{"compound": "stannite Cu2HgSnSe4", "space_group": "I-42m", "system": "Be substituting for Sn, 1 in 4", "method": "BEEF-vdW", "remark": "doubtful: the moment doesn't fit the electron count, so bands are partly filled on this k-mesh", "net μ_spin per cell [μ_B]": 0.880, "maximum spin magnetic moment on a single atom [μ_B]": 0.046}